Calculated properties

According to BEEF-vdW, RbIBr2 (space group P63/mmc) (remark: doubtful: it relaxed to a cell whose proportions differ from the given one's by over 8%) has a hole mass (harmonic mean over directions) of 2.406 m_e, an elastic constant C11 of 7.29 GPa, an elastic constant C12 of 5.28 GPa, an elastic constant C13 of 8.04 GPa and an elastic constant C33 of 19.00 GPa.
According to DFT (LDA), rhombohedral BrHTeZr (space group R3m) has a bulk modulus of 42 GPa.
At the SevenNet-0 (machine-learned potential) level, rhombohedral AgCu2Sn4 (space group R-3m) shows a shear modulus (Hill average) of 12.83 GPa, a Young's modulus (Hill average) of 36.06 GPa, an elastic constant C11 of 78.29 GPa, an elastic constant C12 of 58.02 GPa, an elastic constant C13 of 54.54 GPa and an elastic constant C33 of 80.96 GPa.
At the vdW-DF-C09 level, monoclinic HfNb2S8Sn (space group P2/m) shows a volume of 20 Å³/atom.
At the hybrid DFT (HSE06) level, tetragonal BeSe2Zn (space group I-42d) shows a computed band gap of 3.6 eV.
At the r²SCAN+SOC level, tetragonal Ca2La4Pd5Pt (space group I4/mmm) shows a density of states within about 0.4 eV of the Fermi level of 0.552 states/eV per atom.
According to DFT (PBEsol), monoclinic Ge3SiTiV (space group C2) (remark: without LO-TO splitting) has a highest zone-center phonon of 349 cm-1.
According to GFN1-xTB (tight binding), tetragonal Be4CdTe5 (space group I-4m2) (uniaxial [001] strain of +0.8%) (remark: without LO-TO splitting) has a highest zone-center phonon of 633 cm-1.
According to WC, tetragonal Pt3Rh (space group P4/mmm) (remark: doubtful) has a density of states within about 0.2 eV of the Fermi level of 1.820 states/eV per atom.
According to r²SCAN+D3(BJ), Li2HfI6 (space group P-31m) has a hole mass (harmonic mean over directions) of 0.679 m_e.
According to DFT (PBEsol), rhombohedral GeSi3 (space group R3m) has a volume of 21 Å³/atom.
According to DFT (r2SCAN), monoclinic Ag2AsBiO6 (space group C2) has a density of 7.200 g/cm³, a mean distance to the nearest neighbour of 1.974 Å, a lattice constant a of 5.380 Å, a lattice constant b of 9.153 Å, a lattice constant c of 6.173 Å and a β of the conventional cell of 115.3 °.
At the SevenNet-l3i5 (machine-learned potential) level, hexagonal Hf3La (space group P-6m2) shows a volume of 25 Å³/atom.
According to TASK, triclinic Ba2LaO6Ru (space group P-1) ((100) in-plane biaxial strain of +1%) (remark: not the ground state) has a magnetic moment of 0.3 μB/atom.
At the SCAN+rVV10 level, 4H-CSi (space group P63mc) (-3.6% biaxial (0001) strain at constant perpendicular cell length) shows an energy relative to the unstrained cell of 57.94 meV/atom and a mean in-plane stress, positive in tension of -26.96 GPa.
According to DFT (PBEsol), LuInTa2O8 (space group Cm) has a hole mass (harmonic mean over directions) of 4.387 m_e, a shear modulus (Hill average) of 45.54 GPa, a Young's modulus (Hill average) of 125.2 GPa, a Poisson's ratio (Hill average) of 0.374 and a longitudinal speed of sound in a polycrystal of 5.505 km/s.
According to DFT (LDA), LiAuH2 (space group R-3m) (-3% uniaxial strain along [11-20]) (remark: without LO-TO splitting) has a highest zone-center phonon of 2007 cm-1.
According to DFT (PBEsol), Mg2SeS (space group P-4m2) (3 + 3 superlattice) has a volume of 24 Å³/atom.
According to rVV10, trigonal HfSe2Te2Ti (space group P-3m1) has a volume of 26 Å³/atom.
At the HLE17 level, trigonal Bi4Se7Sn (space group P-3m1) (at the lattice parameters of SnBi4S7) shows a computed smallest direct gap of 0.621 eV.
At the hybrid DFT (HSE06) level, trigonal In7Sn2 (space group P-31m) shows a bulk modulus of 43 GPa.
According to vdW-DF3-opt1, rhombohedral Co3IrSb4Te4 (space group R3) has a volume of 21 Å³/atom.
According to DFT (r2SCAN), trigonal Cd4SSeTe2 (space group P3m1) has a hole mass (harmonic mean over directions) of 0.266 m_e.
According to r²SCAN+D3(BJ), cubic CaSiO3 perovskite (space group Pm-3m) (+4.5% biaxial strain in the (110) plane) (remark: without LO-TO splitting) has a highest zone-center phonon of 718 cm-1.
At the DFT (r2SCAN) level, rhombohedral Cl6InLi2Na (space group R3) shows a volume of 22 Å³/atom.
At the optB88-vdW level, rhombohedral BaBi2O4 (space group R-3m) shows an electron effective mass of 3.42 m_e.
At the hybrid DFT (HSE06) level, trigonal Hf2PZr2 (space group P-3m1) shows a computed band gap of 0.0 eV.
According to DFT (LDA), orthorhombic OSn (space group Pmn21) ((001) in-plane biaxial strain of -2%) (remark: doubtful: it relaxed to a cell whose proportions differ from the given one's by over 8%) has an energy relative to the unstrained cell of 3.074 meV/atom and a mean in-plane stress, positive in tension of -1.355 GPa.
At the PBE0 level, LaYO3 (space group P-6m2) shows a volume of 20 Å³/atom.
At the GFN1-xTB (tight binding) level, trigonal Ge2SiSn (space group P3m1) shows a volume of 26 Å³/atom.
At the hybrid DFT (HSE06) level, Li2BaHfO4 (space group I-42m) shows a computed band gap of 5.5 eV.
At the DFT (r2SCAN) level, orthorhombic MoN2Zr (space group Amm2) (remark: doubtful) shows an electron-phonon coupling constant λ of 0.208 and an electrons' mean free path at 300 K of 8.152 nm.